hR24-WB3 (R-3m); rSCAN; density of states within about 0.2 eV of the Fermi level 0.098 states/eV per atom